First-principles data

GGA-PBEsol run on Sc2FeAlO6 [C2/m] finished: computed E_gap = 0.00 eV
PBE0 run on Li2ZnTiH8 [P-1], -3% uniaxial strain along [001] finished: computed E_gap = 3.03 eV